Calculated properties

rev-vdW-DF2 predicts that the elementary step cyclo[CH(O)CH₂CH₂CHCHCH₂CH₂CH]* + O* -> cyclo[CCH(O)CH₂CH₂CHCHCH₂CH₂]* + OH* on the Rh(100) surface has a C-H distance in the transition state (breaking bond) of 1.42 Å, a H-O distance in the transition state (forming bond) of 1.30 Å, a magnitude of the transition state's imaginary frequency (rigid slab) of 1647 cm-1, a net Bader charge on the adsorbate in the transition state of -1.18 e and a zero-point correction to the forward barrier of -0.11 eV.
rev-vdW-DF2 predicts that the reaction Ir(EtCp)(cod)* → Ir(cyclo[C(CHCH3)CHCHCHCH])(cod)* + H* on Ir(211) precovered with 7.7 CO per nm² (1.82 nm² cell, cod: 1,5-cyclooctadiene) has a C-H distance in the transition state (breaking bond) of 1.68 Å, a magnitude of the transition state's imaginary frequency (rigid slab) of 392 cm-1, a net Bader charge on the adsorbate in the transition state of 0.56 e and a zero-point correction to the forward barrier of -0.17 eV.